Calculated properties

Crystal, Case, Functional, Work function φ [eV]
Sn₄Ir₄In₂Ca, "(001)-oriented slab, ≈14-Å-thick layer with the outermost Sn substituted by Ga, indices in the ordered crystal's lattice basis", PBEsol, 4.48